Simulation summary

MoPt5 in P-62m, (10-10) surface, 4.1 Å film by r2SCAN+SOC -> E_vac − EF 5.47 eV
Mg2AgGaS4(100) surface in I-42m, tetragonal, d_slab = 8.5 Å by GGA-PBEsol -> specific surface energy 0.89 J/m^2
NbWS3Se in Pm, monoclinic, neutral W vacancy, 36-atom supercell by optB88-vdW -> DOS within ~0.4 eV of EF 0.519 states/eV per atom
Au4Ag in C2/m, monoclinic, In at the Au position, 1 of 24 replaced by HSEsol -> DOS within ~0.4 eV of EF 0.233 states/eV per atom
TiCuSn4 in P4/mcc, tetragonal by MACE-MPA-0 (machine-learned potential) -> elastic modulus C44 4.61 GPa, polycrystalline Poisson's ratio ν (Hill average) 0.406, longitudinal acoustic velocity (polycrystalline average) 3.416 km/s, transverse acoustic velocity vT in polycrystalline form 1.360 km/s, elastic-constant Debye temperature TD 165.3 K
Bi2Fe4SO8 in Pm, middle pair by HSE06 (remark: not the ground state) -> calculated widest gap in the density of states around EF 2.101 eV, calculated gap between the highest occupied and lowest unoccupied levels 2.101 eV, cell spin magnetic moment 40 μ_B, maximum site-projected spin moment 4.246 μ_B
CaO2 (calcium peroxide) in Immm, orthorhombic by HSE06 -> atomic volume 12.8 Å³ per atom
SrPd2In(11-20) surface in R-3m, rhombohedral, d_slab = 11.5 Å by mBEEF (remark: doubtful: it includes the strain energy of another functional's geometry) -> specific surface energy 0.87 J/m^2
ordered Ta0.125Nb0.875As0.125P0.875 in P2, monoclinic, neutral Nb vacancy (site 1 of 5), 32-atom supercell by GGA-PBEsol -> DOS within ~0.4 eV of EF 0.424 states/eV per atom
Fe3PdPtNi2 in P-1, triclinic by GGA-PBEsol -> total magnetic moment per atom 1.45 μB/atom
MgRh2In in Fm-3m, cubic, Ag at the Mg position, 12.5% Ag-doped by OFR2 -> DOS within ~0.4 eV of EF 0.410 states/eV per atom
ScHfIr2(100) surface in I4/mmm, tetragonal, d_slab = 8.8 Å by GGA-PBEsol (remark: doubtful) -> DOS within ~0.2 eV of EF 0.596 states/eV per atom
Bi2Se3 (bismuth selenide) in P21/m, monoclinic, neutral Bi vacancy (site 1 of 2), 40-atom supercell by HSE06 -> calculated widest gap in the density of states around EF 1.387 eV, calculated gap between the highest occupied and lowest unoccupied levels 0.000 eV; vs measured: undoped Bi2Se3 (tetradymite, R-3m): band gap 0.27 eV (298 K)
HfCo2B2 in I4/mmm, tetragonal, Rh at the Co position, 25% Rh-doped by r²SCAN -> DOS within ~0.4 eV of EF 0.376 states/eV per atom
FePt3Cu2 in Cmmm, (010) surface, 11.7 Å film by GGA-PBEsol -> E_vac − EF 5.19 eV
Bi3Sb2Te2(110) surface in C2/m, monoclinic, d_slab = 8.5 Å by SevenNet-0 (machine-learned potential) -> specific surface energy 0.16 J/m^2